formula	functional	remark	0 K thermochemical threshold energy [eV]
dissociation of an isolated TaHF<sub>4</sub> molecule into TaHF<sub>3</sub> and F⁻ upon capture of a free electron	r2SCAN-D4//ωB97X-D3(BJ)	not checked against measurements	2.88
gas-phase ion-pair formation e⁻ + GaMe(OtBu) → Ga(OtBu)⁺ + CH3⁻ + e⁻	PBE0-D3(BJ)//ωB97X-D3(BJ)	not checked against measurements	9.58